Simulation summary

(11-20) CsScCdBr6 surface (space group P312), film thickness 7.0 Å; HSE06; electron affinity (EA): 3.3 eV
AgCu (space group R-3m); PBEsol; bulk modulus B: 136 GPa
Rb2N3I (space group P4/mbm), N-site Se (5-fold site), on 1 of 12 sublattice sites; WC; calculated largest energy gap near the Fermi level: 2.996 eV; calculated gap between the highest occupied and lowest unoccupied levels: 0.054 eV
Ta3Co (space group Pm-3n); r2SCAN; unit cell dimension a: 5.050 Å
BaSb2P (space group C2/m), Ba-site Rb, on 1 of 8 sublattice sites; PBEsol; D(E) averaged from about 0.4 eV below to about 0.4 eV above E_F: 0.300 states/eV per atom
ScCoSn4 (space group Fmmm), Co-site Rh, on 1 of 4 sublattice sites; PBEsol; substitutional energy: -1.0 eV
(1 1 0) TaIrSi surface (space group Pnma), film thickness 4.9 Å; r2SCAN; D(E) averaged from about 0.2 eV below to about 0.2 eV above E_F: 0.494 states/eV per atom
CaO4Cl2 (space group Ccce), two-dimensional structure, layer number N = 1; PET-MAD-S 1.6+D3(BJ) (machine-learned potential); cleavage energy E_cl: 0.4 J/m2
(0 0 1) In5Sn2 surface (space group C2/m), film thickness 14.7 Å; PBEsol; workfunction: 4.1 eV
Mg2NiAg (space group P4/mmm), (110) surface, 19.5 Å film; LDA; workfunction: 4.2 eV
La8Rh3Co (space group R-3m), Sr substituting for La (next to 3 Rh), 1 in 16; r2SCAN; substitutional energy: 0.5 eV
TaNbV2O10 (space group P1), neutral O-site vacancy (site 8 of 10), 28-atom supercell, referenced to the pure elements; TM (remark: doubtful: it includes the strain energy of another functional's geometry); energy of formation: 2.0 eV
ZrNI (space group P4/nmm); RS-DDH; calculated band gap: 2.8 eV
CuAl2-type Cr2B; r2SCAN; unit cell dimension a: 5.105 Å; length of lattice vector c: 4.239 Å; ρ: 6.904 g/cm3; average nearest-neighbor distance: 2.160 Å; mean bond length at the B site for 10-fold coordination: 2.168 Å [experimental value: a = 5.18, c = 4.32 Å (CuAl2 type), density = 6.53 g/cm³ (tetragonal)]
(11-20) Ta3W3Mo surface (space group R3m), film thickness 6.8 Å; MACE-MPA-0 (machine-learned potential); E_surf: 3.0 J/m2
La4Ag2As4SO (space group Cm); r2SCAN; calculated band gap: 0.4 eV
Pt10CdSbSi2 (space group I4/mmm); rev-vdW-DF2 (remark: doubtful: it includes the strain energy of another functional's geometry); formation energy per atom: -0.4 eV/atom
NaMoO2 (space group P-1), Mo-site Ta (site 2 of 2), on 1 of 8 sublattice sites; WC (remark: doubtful: it includes the strain energy of another functional's geometry); substitutional energy: -0.9 eV
(10-10) ZrCoC surface (space group P-62m), film thickness 20.6 Å; r2SCAN; workfunction: 3.3 eV
(0 1 0) pyrite PdSe2 surface, film thickness 15.0 Å; PBEsol; E_surf: 0.4 J/m2
MgRh2NiC (space group P4/mmm), Co substituting for Rh, 1 in 12; PBEsol; substitutional energy: 0.5 eV
Sc3RuGa3Ge2 (space group P31m), Ti substituting for Sc, 1 in 9; OFR2; D(E) averaged from about 0.4 eV below to about 0.4 eV above E_F: 0.303 states/eV per atom
(1 0 0) AuAl surface (space group Pnma), film thickness 9.3 Å; HSE06; calculated band gap: 0.0 eV [experimental value: bulk AuAl (monoclinic B31, P21/m): band gap = 0 eV (metallic, no gap)]
InAl2P3 (space group R3), neutral P-site vacancy (site 3 of 4), 48-atom simulation cell; r2SCAN; net spin magnetic moment per cell: 1 μ_B; maximum spin magnetic moment on a single atom: 0.081 μ_B
SrLa2Ag (space group P4mm), Na substituting for Sr, 1 in 8; BEEF-vdW; D(E) averaged from about 0.4 eV below to about 0.4 eV above E_F: 1.274 states/eV per atom
antifluorite Rb2O (space group Fm-3m), (110) surface, 19.0 Å film; optB86b-vdW; electron affinity (EA): 1.8 eV
Sc3Co2Ga (space group P4/mmm), Co-site Mn, on 1 of 8 sublattice sites; HSE06 (remark: doubtful); net spin magnetic moment per cell: 8.789 μ_B
TiNb14Al (space group P4/mmm), neutral Nb-site vacancy (site 4 of 5), 32-atom simulation cell; r2SCAN+SOC; D(E) averaged from about 0.4 eV below to about 0.4 eV above E_F: 1.046 states/eV per atom
scheelite-type LaAsO4, As-site P, on 1 of 10 sublattice sites; mBEEF; calculated largest energy gap near the Fermi level: 4.730 eV; calculated gap between the highest occupied and lowest unoccupied levels: 4.730 eV
(1 0 0) NbPd4 surface (space group I4/m), film thickness 9.4 Å; LDA (remark: doubtful: it includes the strain energy of another functional's geometry); E_surf: 2.5 J/m2
ZrInSn2 (space group P4/mmm), (110) surface, 8.2 Å film; r2SCAN; E_surf: 0.6 J/m2
HgZn2S3 (space group R3m); PBEsol; bulk modulus B: 70 GPa